Compound & Symmetry & System & Theory & Remark & Result \\
\hline
GeCl4 adsorbed on bare Ru(0001) & - & coverage 0.99 per nm², reacted: split into GeCl (on Ru) and 3 × Cl (on Ru), 3 Ge-Cl bonds opened & r2SCAN+rVV10 & - & Bader net charge of the original adsorbate -1.35 e; work function shift upon adsorption 0.18 eV \\
amorphous InGaZnO4 with a surface OH density of 6.9 nm⁻² & - & surface Zn atom (bonded to 4 O; 2.6 Å below the adsorbate-free surface's top heavy atom) beside intact adsorbed ZnCl2, adsorbed at an areal density of 0.86/nm² & r2SCAN ΔSCF on r2SCAN+rVV10 geometries & its lab check passed, but had no case like this; one small patch, and a learned potential made the glass; the surface is metastable, as it has a lower form; its calibration, in a metal, may not carry over; a bond of the surface opens & E_B(Zn 2p3/2) (adsorbate-free surface E_vac = 0, calibrated to one experimental line) 1025.89 eV \\
fluorinated hexagonal La2O3(0001), with 15.0 F per nm² & - & surface F atom (bonded to 2 La; 0.1 Å below the surface's top heavy atom; one of 3 alike) & r2SCAN+rVV10 & one of several forms of this termination; the surface is metastable, as it has a lower form & shortest F–La bond 2.32 Å; longest F-La bond distance 2.33 Å \\
amorphous Si3N4 with 4.3 NH2 and 4.3 NH per nm² & - & etch step (*N)3Si(NH2) + HF(g) + H2O(g) → (*N)2SiF(NH2) + *NH + H2O(g) (HF breaking the Si-N back bond, with H2O as the proton's relay), at the Si that starts bonded to N at 1.73, N at 1.73, N at 1.79 and N at 1.79 Å, whose 1.79 Å bond breaks, 1.16 nm² cell & r2SCAN+rVV10 & its edge-sharing tetrahedra may be unusually reactive; one patch of a glass that a learned potential made; one site of one small amorphous model; the surface is metastable, as it has a lower form & highest occupied eigenvalue of the reacted slab, referenced to the vacuum level, with no gas-phase products present -4.75 eV; lowest unoccupied orbital energy ε_LUMO of the slab relative to E_vac (post-step, any volatile product removed) -0.94 eV; change in outward dipole moment per cell after the reaction step and removal of any gaseous product, relative to the surface before the step -0.14 e Å \\
bare Mo(110) surface & - & reaction Ru(tmm)(CO)3 → C7H5O3Ru* + H* (by C-H scission; Ru(tmm)(CO)3 = tricarbonyl(trimethylenemethane)ruthenium) at a full inhibitor layer of aniline (bound by aniline → C6H6N* + ½ H2; 2.6 per nm²), 1.54 nm² periodic slab model & rev-vdW-DF2//r2SCAN+rVV10 & not checked against measurements; the inhibitors move aside, over an unknown barrier & apparent barrier (transition state vs. separated reactants) 2.23 eV; energy barrier with respect to the adsorbed state 2.66 eV; increase in TS energy caused by the inhibitor, relative to the uninhibited surface, each at its best site 6.84 eV; reaction energy to the adsorbed products, relative to the separated reactants 1.17 eV \\
gas-phase reaction AlMe2(OtBu) → AlMe2(OH) + Me2C=CH2 & - & - & ωB97M(2)//PBE0-D3(BJ) & not checked against measurements & reaction enthalpy at 298 K 59.5 kJ mol⁻¹ \\
a-SiO2 with 1.4 free OH/nm² & - & one impact of a neutral 15 eV Ar atom, incident along the normal, aimed at a point 0.1 Å from the middle of the widest gap between the top atoms, on a line that passes 0.78 Å from O 3.4 Å below the top and 1.48 Å from Si 3.7 Å below the top, slab at 0 K, depths below the host's highest atom, negative above it & r2SCAN molecular dynamics & the total energy wasn't well conserved; one trajectory, not a mean; a learned potential made the glass & projectile kinetic energy at 68.8 fs 0.69 eV; projectile kinetic energy at 125.8 fs 1.85 eV; projectile kinetic energy at 166.3 fs 1.97 eV; projectile kinetic energy at 208.3 fs 1.91 eV; projectile kinetic energy at 250.3 fs 1.93 eV \\
gaseous SnCl2(OiPr)⁻ & - & singlet, anion of: dichloro(isopropoxo)tin & ωB97X-D3(BJ) & - & net atomic charge of tin in the Hirshfeld scheme 0.22 e; charge on each chlorine atom by Hirshfeld partitioning -0.39 e; net charge on the O-i-Pr group from Hirshfeld population analysis -0.44 e \\
OH-terminated amorphous HfO2 (6.7 OH nm⁻²) & - & HfCl4 adsorbed on a full inhibitor layer of CF3COOH (bound by CF3COOH + OH* → C2O2F3* + H2O; 4.2 per nm²), less one molecule per cell,, in-plane cell area 1.19 nm², pressure of the gas 10 Pa & transition-state theory on optB88-vdW//r2SCAN+rVV10 & not checked against measurements; one patch of a glass that a learned potential made; with estimated vibrations & log10 θ_eq of the intact molecule at 250 °C, neglecting reactions -6.3 \\
reaction C2F5I(g) → CF2I(g) + CF3(g) & - & parent molecule: pentafluoroiodoethane & ωB97M-V//ωB97X-D3(BJ) & not checked against measurements & bond strength (BDE, 0 K) 3.93 eV \\
amorphous Ga2O3 (a-Ga2O3) & - & Ga atom (bonded to 4 O at 1.85 to 1.90 Å) (the higher in coupling of 2 such), quenched sample no. 2, free of defects & r2SCAN with semicore states & such values missed their lab check; a learned potential made the glass; the sign means little, as η is near 1 & ⁷¹Ga quadrupolar coupling constant C_Q 18.7 MHz \\
rutile GeO2 & P42/mnm & F migration by the interstitial mechanism, path: the lowest for long-range travel along one line, charge -1 & GGA-PBEsol & a rival form or path lies close; not checked against measurements & migration volume (positive if pressure raises the barrier) 1.2 Å³; slope of migration energy vs. tensile biaxial strain in the (001) plane -21 meV/%; (∂E_m/∂ε)_min over orientations, uniaxial stress along [100], tension positive -50 meV/%; highest change in migration barrier per unit tensile strain over all orientations, uniaxial stress along [100] 40 meV/% \\
non-crystalline In–Ga–Zn oxide with [In]:[Ga]:[Zn] = 2:2:1 & - & O atom (bonded to 3 In and 1 Zn at 1.96 to 2.18 Å), quenched sample no. 8, free of defects & r2SCAN meta-GGA & such values missed their lab check; a learned potential made the glass & ¹⁷O quadrupolar coupling constant C_Q -1.16 MHz; asymmetry parameter η of the electric field gradient tensor 0.85 \\
Bi3Sr4 & I-43d & after r2SCAN structural relaxation & GGA-PBEsol & without dispersion, so weakly bound layers or chains may lie too far apart & areal ballistic conductance for transport normal to the (001) plane 0.185 ×10¹⁵ S/m²; areal ballistic conductance for transport normal to the (110) plane 0.180 ×10¹⁵ S/m²; areal ballistic conductance for transport normal to the (111) plane 0.176 ×10¹⁵ S/m² \\
gas-phase dissociative ionization e⁻ + Ga(tBu) → Ga + tBu⁺ + 2 e⁻ & - & - & PBE0-D3(BJ)//ωB97X-D3(BJ) & not checked against measurements & thermochemical onset at 0 K 8.78 eV \\
dissociative attachment of a free electron to CF3CHO (gas phase, products CF3CO⁻ and H) & - & parent molecule: trifluoroacetaldehyde & PBE0-D3(BJ)//ωB97X-D3(BJ) & not checked against measurements & thermochemical onset at 0 K 2.41 eV \\